Simulation summary

- non-crystalline In-Ga oxide of metal composition In:Ga = 1:5, O vacancy (charge +1): r²SCAN (remark: not checked against measurements; a learned potential made the glass; such forms are almost never the stable ones; some sites may ionize in a larger cell; some sites aren't minima in HSE06) rms width of the whole ESR spectrum from In, Ga and H hyperfine splittings (mean of 25 sites) 128.9 mT, total In, Ga and H hyperfine broadening of the ESR signal (1σ), lowest of 25 sites 51.5 mT, σ of the entire EPR pattern (In, Ga and H hfs), max of 25 sites 392.3 mT, 1σ variation in the total rms hyperfine broadening of the ESR spectrum by In, Ga and H nuclei over 25 sites 89.0 mT
- InGaZnO4 in a low-density amorphous state at 4.75 g/cm³, O vacancy (charge +1; the missing O was bonded to 1 In, 1 Ga and 1 Zn; nearest metals In at 1.8 Å, Zn at 2.0 Å, Ga at 2.8 Å, In at 3.6 Å and Zn at 4.0 Å): HSE06 on r²SCAN geometries (remark: not checked against measurements; a learned potential made the glass; this form is never the stable one in HSE06) RMS field spread σB of the whole In, Ga and H EPR hyperfine pattern about its center of gravity 439.2 mT, standard deviation σ of the entire In, Ga and H hyperfine pattern in ESR after removing the nucleus with the largest contribution 2.1 mT, fractional spin participation ratio in a supercell of approximately 170 atoms 0.028
- amorphous In-Zn oxide (In:Zn = 1:5), O vacancy (charge +1; the missing O was bonded to 4 Zn; nearest metals Zn at 1.8 Å, Zn at 1.9 Å, Zn at 2.0 Å, Zn at 2.5 Å and Zn at 3.2 Å): HSE06 on r²SCAN geometries (remark: not checked against measurements; a learned potential made the glass; this form is never the stable one in HSE06) RMS field spread σB of the whole In, Ga and H EPR hyperfine pattern about its center of gravity 2.6 mT, standard deviation σ of the entire In, Ga and H hyperfine pattern in ESR after removing the nucleus with the largest contribution 1.7 mT, fractional spin participation ratio in a supercell of approximately 150 atoms 0.073
- amorphous multicomponent oxide with In, Ga and Zn cations in a mole ratio of 4:2:3, O vacancy (charge +1; the missing O was bonded to 1 In, 1 Ga and 1 Zn; nearest metals Ga at 1.7 Å, In at 2.3 Å, Zn at 2.4 Å, In at 2.9 Å and Zn at 3.2 Å): r²SCAN (remark: not checked against measurements; a learned potential made the glass; it may ionize in a larger cell; this form is never the stable one in HSE06) RMS field spread σB of the whole In, Ga and H EPR hyperfine pattern about its center of gravity 75.5 mT, standard deviation σ of the entire In, Ga and H hyperfine pattern in ESR after removing the nucleus with the largest contribution 32.5 mT, fractional spin participation ratio in a supercell of approximately 170 atoms 0.046
- non-crystalline Ga-Zn oxide of metal composition Ga:Zn = 1:1, O vacancy (charge +1; the missing O was bonded to 1 Ga and 3 Zn; nearest metals Ga at 1.8 Å, Zn at 2.1 Å, Zn at 2.7 Å, Ga at 2.8 Å and Zn at 3.1 Å): HSE06 on r²SCAN geometries (remark: not checked against measurements; a learned potential made the glass; this form is never the stable one in HSE06) RMS field spread σB of the whole In, Ga and H EPR hyperfine pattern about its center of gravity 119.0 mT, standard deviation σ of the entire In, Ga and H hyperfine pattern in ESR after removing the nucleus with the largest contribution 4.1 mT, fractional spin participation ratio in a supercell of approximately 160 atoms 0.025
- amorphous Ga-Zn oxide (Ga:Zn = 2:1), interstitial H (charge 0; as H on metal; nearest metals Zn at 1.7 Å, Ga at 1.9 Å, Ga at 2.6 Å, Zn at 2.8 Å and Ga at 3.4 Å): HSE06 on r²SCAN geometries (remark: not checked against measurements; a learned potential made the glass; the structure isn't a minimum in HSE06; this form is never the stable one in HSE06) RMS field spread σB of the whole In, Ga and H EPR hyperfine pattern about its center of gravity 18.7 mT, standard deviation σ of the entire In, Ga and H hyperfine pattern in ESR after removing the nucleus with the largest contribution 6.1 mT, fractional spin participation ratio in a supercell of approximately 170 atoms 0.036
- amorphous In-Zn oxide (In:Zn = 2:1), interstitial H (charge 0; as H on metal; nearest metals Zn at 1.7 Å, Zn at 2.4 Å, In at 2.8 Å, In at 3.1 Å and Zn at 3.2 Å): r²SCAN (remark: not checked against measurements; a learned potential made the glass; the structure isn't a minimum in HSE06; this form is never the stable one in HSE06) RMS field spread σB of the whole In, Ga and H EPR hyperfine pattern about its center of gravity 18.6 mT, standard deviation σ of the entire In, Ga and H hyperfine pattern in ESR after removing the nucleus with the largest contribution 7.4 mT, fractional spin participation ratio in a supercell of approximately 170 atoms 0.033
- non-crystalline In-Ga oxide of metal composition In:Ga = 3:1, O vacancy (charge +1): HSE06 on r²SCAN geometries (remark: not checked against measurements; a learned potential made the glass; such forms are almost never the stable ones; most sites may ionize in a larger cell) rms width of the whole ESR spectrum from In, Ga and H hyperfine splittings (mean of 15 sites) 168.6 mT, total In, Ga and H hyperfine broadening of the ESR signal (1σ), lowest of 15 sites 64.6 mT, σ of the entire EPR pattern (In, Ga and H hfs), max of 15 sites 610.6 mT, 1σ variation in the total rms hyperfine broadening of the ESR spectrum by In, Ga and H nuclei over 15 sites 144.7 mT
- amorphous Ga-Zn oxide (Ga:Zn = 5:1), interstitial H (charge 0; as H on metal; nearest metals Zn at 1.8 Å, Zn at 2.3 Å, Ga at 2.5 Å, Ga at 2.9 Å and Ga at 3.1 Å): r²SCAN (remark: not checked against measurements; a learned potential made the glass; this form is never the stable one in HSE06) RMS field spread σB of the whole In, Ga and H EPR hyperfine pattern about its center of gravity 21.0 mT, standard deviation σ of the entire In, Ga and H hyperfine pattern in ESR after removing the nucleus with the largest contribution 2.2 mT, fractional spin participation ratio in a supercell of approximately 170 atoms 0.024
- non-crystalline Ga-Zn oxide of metal composition Ga:Zn = 1:5, O vacancy (charge +1; the missing O was bonded to 4 Zn; nearest metals Zn at 1.8 Å, Zn at 1.9 Å, Zn at 2.0 Å, Zn at 2.4 Å and Zn at 3.1 Å): LAK on r²SCAN geometries (remark: not checked against measurements; a learned potential made the glass; this form is never the stable one in HSE06) RMS field spread σB of the whole In, Ga and H EPR hyperfine pattern about its center of gravity 1.5 mT, standard deviation σ of the entire In, Ga and H hyperfine pattern in ESR after removing the nucleus with the largest contribution 1.3 mT, fractional spin participation ratio in a supercell of approximately 150 atoms 0.062
- non-crystalline In-Zn oxide of metal composition In:Zn = 1:1, interstitial H (charge 0; as H on metal; nearest metals Zn at 1.6 Å, Zn at 1.9 Å, In at 2.4 Å, Zn at 3.1 Å and Zn at 3.2 Å): r²SCAN (remark: not checked against measurements; a learned potential made the glass; the structure isn't a minimum in HSE06; this form is never the stable one in HSE06) RMS field spread σB of the whole In, Ga and H EPR hyperfine pattern about its center of gravity 13.7 mT, standard deviation σ of the entire In, Ga and H hyperfine pattern in ESR after removing the nucleus with the largest contribution 11.0 mT, fractional spin participation ratio in a supercell of approximately 160 atoms 0.081
- non-crystalline In-Zn oxide of metal composition In:Zn = 1:2, interstitial H (charge 0; as H on metal; nearest metals Zn at 1.7 Å, In at 2.2 Å, Zn at 2.3 Å, Zn at 2.7 Å and In at 3.2 Å): r²SCAN (remark: not checked against measurements; a learned potential made the glass; the structure isn't a minimum in HSE06; this form is never the stable one in HSE06) RMS field spread σB of the whole In, Ga and H EPR hyperfine pattern about its center of gravity 21.7 mT, standard deviation σ of the entire In, Ga and H hyperfine pattern in ESR after removing the nucleus with the largest contribution 15.1 mT, fractional spin participation ratio in a supercell of approximately 160 atoms 0.059
- amorphous multicomponent oxide with In, Ga and Zn cations in a mole ratio of 4:1:1, O vacancy (charge +1; the missing O was bonded to 3 In and 1 Zn; nearest metals In at 2.0 Å, In at 2.3 Å, Zn at 2.4 Å, In at 2.4 Å and Zn at 3.2 Å): r²SCAN (remark: not checked against measurements; a learned potential made the glass; it may ionize in a larger cell; this form is never the stable one in HSE06) RMS field spread σB of the whole In, Ga and H EPR hyperfine pattern about its center of gravity 274.1 mT, standard deviation σ of the entire In, Ga and H hyperfine pattern in ESR after removing the nucleus with the largest contribution 52.8 mT, fractional spin participation ratio in a supercell of approximately 170 atoms 0.070
- amorphous In-Ga-Zn oxide (In:Ga:Zn = 2:3:1), O vacancy (charge +1; the missing O was bonded to 1 In, 1 Ga and 2 Zn; nearest metals Zn at 1.9 Å, Zn at 1.9 Å, Ga at 2.0 Å, In at 2.4 Å and In at 3.3 Å): LAK on r²SCAN geometries (remark: not checked against measurements; a learned potential made the glass; the structure isn't a minimum in HSE06; this form is never the stable one in HSE06) RMS field spread σB of the whole In, Ga and H EPR hyperfine pattern about its center of gravity 9.0 mT, standard deviation σ of the entire In, Ga and H hyperfine pattern in ESR after removing the nucleus with the largest contribution 7.3 mT, fractional spin participation ratio in a supercell of approximately 170 atoms 0.050
- non-crystalline In-Zn oxide of metal composition In:Zn = 1:3, interstitial H (charge 0; as H on metal; nearest metals Zn at 1.7 Å, Zn at 1.9 Å, In at 2.1 Å, In at 2.7 Å and Zn at 3.1 Å): LAK on r²SCAN geometries (remark: not checked against measurements; a learned potential made the glass; the structure isn't a minimum in HSE06; this form is never the stable one in HSE06) RMS field spread σB of the whole In, Ga and H EPR hyperfine pattern about its center of gravity 17.4 mT, standard deviation σ of the entire In, Ga and H hyperfine pattern in ESR after removing the nucleus with the largest contribution 13.0 mT, fractional spin participation ratio in a supercell of approximately 150 atoms 0.068
- non-crystalline Ga-Zn oxide of metal composition Ga:Zn = 1:2, O vacancy holding one H (charge 0; as H on metal; the missing O was bonded to 1 Ga and 2 Zn; nearest metals Zn at 1.4 Å, Zn at 2.0 Å, Ga at 2.6 Å, Ga at 3.2 Å and Zn at 3.5 Å): r²SCAN (remark: not checked against measurements; a learned potential made the glass; this form is never the stable one in HSE06) RMS field spread σB of the whole In, Ga and H EPR hyperfine pattern about its center of gravity 55.0 mT, standard deviation σ of the entire In, Ga and H hyperfine pattern in ESR after removing the nucleus with the largest contribution 0.7 mT, fractional spin participation ratio in a supercell of approximately 160 atoms 0.049
- amorphous multicomponent oxide with In, Ga and Zn cations in a mole ratio of 1:2:1, O vacancy (charge +1; the missing O was bonded to 1 In and 2 Ga; nearest metals Ga at 1.7 Å, In at 2.0 Å, Ga at 2.4 Å, Zn at 2.7 Å and Ga at 3.6 Å): HSE06 on r²SCAN geometries (remark: not checked against measurements; a learned potential made the glass; this form is never the stable one in HSE06) RMS field spread σB of the whole In, Ga and H EPR hyperfine pattern about its center of gravity 145.8 mT, standard deviation σ of the entire In, Ga and H hyperfine pattern in ESR after removing the nucleus with the largest contribution 61.3 mT, fractional spin participation ratio in a supercell of approximately 170 atoms 0.045
- amorphous Ga2O3, O vacancy holding one H (charge 0; as H on metal; the missing O was bonded to 3 Ga; nearest metals Ga at 1.7 Å, Ga at 1.8 Å, Ga at 2.1 Å, Ga at 3.4 Å and Ga at 3.4 Å): HSE06 on r²SCAN geometries (remark: not checked against measurements; a learned potential made the glass; this form is never the stable one in HSE06) RMS field spread σB of the whole In, Ga and H EPR hyperfine pattern about its center of gravity 103.7 mT, standard deviation σ of the entire In, Ga and H hyperfine pattern in ESR after removing the nucleus with the largest contribution 27.5 mT, fractional spin participation ratio in a supercell of approximately 180 atoms 0.034
- amorphous multicomponent oxide with In, Ga and Zn cations in a mole ratio of 1:1:2, interstitial H (charge 0; as H on metal; nearest metals Zn at 1.7 Å, In at 2.2 Å, Zn at 2.4 Å, Zn at 2.6 Å and Zn at 3.2 Å): r²SCAN (remark: not checked against measurements; a learned potential made the glass; the structure isn't a minimum in HSE06; this form is never the stable one in HSE06) RMS field spread σB of the whole In, Ga and H EPR hyperfine pattern about its center of gravity 21.0 mT, standard deviation σ of the entire In, Ga and H hyperfine pattern in ESR after removing the nucleus with the largest contribution 13.6 mT, fractional spin participation ratio in a supercell of approximately 160 atoms 0.048
- non-crystalline In-Zn oxide of metal composition In:Zn = 5:1, O vacancy (charge +1; the missing O was bonded to 3 In; nearest metals In at 2.3 Å, In at 2.4 Å, In at 2.8 Å, In at 3.0 Å and In at 3.2 Å): r²SCAN (remark: not checked against measurements; a learned potential made the glass; it may ionize in a larger cell; this form is never the stable one in HSE06) RMS field spread σB of the whole In, Ga and H EPR hyperfine pattern about its center of gravity 414.5 mT, standard deviation σ of the entire In, Ga and H hyperfine pattern in ESR after removing the nucleus with the largest contribution 40.6 mT, fractional spin participation ratio in a supercell of approximately 170 atoms 0.058
- amorphous In-Ga-Zn oxide (In:Ga:Zn = 3:1:2), O vacancy (charge +1; the missing O was bonded to 4 In; nearest metals In at 1.9 Å, In at 2.2 Å, In at 2.3 Å, In at 2.4 Å and Ga at 3.4 Å): HSE06 on r²SCAN geometries (remark: not checked against measurements; a learned potential made the glass; it may ionize in a larger cell) RMS field spread σB of the whole In, Ga and H EPR hyperfine pattern about its center of gravity 295.2 mT, standard deviation σ of the entire In, Ga and H hyperfine pattern in ESR after removing the nucleus with the largest contribution 40.5 mT, fractional spin participation ratio in a supercell of approximately 170 atoms 0.045
- non-crystalline In-Ga oxide of metal composition In:Ga = 1:2, O vacancy (charge +1; the missing O was bonded to 1 In and 2 Ga; nearest metals Ga at 1.8 Å, Ga at 1.9 Å, In at 2.0 Å, Ga at 3.0 Å and Ga at 3.3 Å): HSE06 on r²SCAN geometries (remark: not checked against measurements; a learned potential made the glass; this form is never the stable one in HSE06) RMS field spread σB of the whole In, Ga and H EPR hyperfine pattern about its center of gravity 119.7 mT, standard deviation σ of the entire In, Ga and H hyperfine pattern in ESR after removing the nucleus with the largest contribution 79.7 mT, fractional spin participation ratio in a supercell of approximately 180 atoms 0.043
- amorphous multicomponent oxide with In, Ga and Zn cations in a mole ratio of 2:1:2, interstitial H (charge 0; as H on metal; nearest metals Zn at 1.7 Å, Ga at 3.0 Å, Zn at 3.4 Å, In at 3.4 Å and In at 3.5 Å): LAK on r²SCAN geometries (remark: not checked against measurements; a learned potential made the glass; the structure isn't a minimum in HSE06; this form is never the stable one in HSE06) RMS field spread σB of the whole In, Ga and H EPR hyperfine pattern about its center of gravity 17.4 mT, standard deviation σ of the entire In, Ga and H hyperfine pattern in ESR after removing the nucleus with the largest contribution 5.9 mT, fractional spin participation ratio in a supercell of approximately 160 atoms 0.037
- non-crystalline In-Ga oxide of metal composition In:Ga = 1:1, O vacancy holding one H (charge 0; with one electron trapped on metals): r²SCAN (remark: not checked against measurements; a learned potential made the glass; such forms are almost never the stable ones; some sites may ionize in a larger cell) rms width of the whole ESR spectrum from In, Ga and H hyperfine splittings (mean of 5 sites) 496.9 mT, total In, Ga and H hyperfine broadening of the ESR signal (1σ), lowest of 5 sites 98.9 mT, σ of the entire EPR pattern (In, Ga and H hfs), max of 5 sites 784.6 mT, 1σ variation in the total rms hyperfine broadening of the ESR spectrum by In, Ga and H nuclei over 5 sites 286.1 mT